Calculated properties

compound, space group, method, result
tetragonal Hg2Sr3, P4/mbm, r²SCAN, energy of formation -0.48 eV per atom
alpha-bismuth orthoniobate, -, r²SCAN, energy of formation -2.30 eV per atom
monoclinic Be2ZnS3, Cc, "strained cells' levels (r2SCAN, without spin-orbit coupling)", holes' deformation potential 1.9 eV
monoclinic PtGeS, P21/m, r²SCAN, net moment 0.00 μB per atom